DFT results

A Ga atom (bonded to 5 O; 3.90 Å from the defect) at an O vacancy (charge 0; the missing O was bonded to 2 In, 1 Ga and 1 Zn; nearest metals Ga at 1.4 Å, In at 2.0 Å, Zn at 2.5 Å, In at 2.7 Å and Zn at 3.2 Å) in am-InGaZnO4 was studied in DFT-r2SCAN (remark: such values missed their lab check; a learned potential made the glass; the sign means little, as η is near 1), where its C_Q(⁷¹Ga) equals -7.7 MHz and its asymmetry η_Q of the quadrupole coupling tensor equals 0.91.
the reaction Ti(NH3)F* → Ti(NH2)F* + H* on N/Ti-terminated TiN(100) was studied in rev-vdW-DF2 (remark: this method puts whole depositions too far uphill), where its energy change of the surface reaction, each species adsorbed on its own equals -0.80 eV.
Within r2SCAN molecular dynamics, one impact of a neutral 15 eV He atom on bare W(100) slab (0° off-normal, 0 K slab, initial line of flight 1.86 and 1.99 Å from two W atoms of the top layer, depth z positive into the slab from the outermost host atom) (remark: one trajectory, not a mean) is found to have a projectile's kinetic energy 0.5 fs into the simulation of 14.93 eV, a projectile's kinetic energy 2.9 fs into the simulation of 14.77 eV, a projectile's kinetic energy 5.4 fs into the simulation of 14.39 eV, a projectile's kinetic energy 7.8 fs into the simulation of 13.60 eV, a projectile's kinetic energy 10.4 fs into the simulation of 12.01 eV and a projectile's kinetic energy 13.3 fs into the simulation of 9.47 eV.
Within r2SCAN on r2SCAN+rVV10 geometries, a C atom (bonded to 3 H and N; C-N 1.46 Å; one of 8 alike) of intact adsorbed Ta(NMe2)5 on Ir(111), with a quarter layer of O in fcc hollows (2×2) (coverage 0.98 per nm²) (remark: at best metastable, as a reacted form is lower) is found to have a ground-state partial charge on C from Bader analysis of 0.39 e, a Bader atomic charge q(C) in the core-hole final state, hole charge counted of -0.73 e, a gain in QTAIM electron population of the adsorbate due to the core hole (exaggerates the charge transfer) of 0.52 and a spread of the C 1s initial-state shifts across like atoms (highest minus lowest) of 0.47 eV.